Simulation summary

When CF4/a-SiO2 (dried surface, strained exposed Si, 1.4 free OH nm⁻²) (coverage 0.69 per nm², intact) is calculated with r2SCAN+rVV10 (remark: one small patch, and a learned potential made the glass; the surface is metastable, as it has a lower form), the deformation energy of the surface is 0.00 eV, the molecular deformation energy on adsorption is 0.00 eV, the adsorbate-slab interaction energy, excluding deformation energies is -0.34 eV, the change in nonlocal dispersion energy on adsorption is -0.22 eV, the zero-point vibrational energy difference upon adsorption is 0.02 eV and the highest harmonic vibrational frequency of the adsorbate is 1233 cm-1.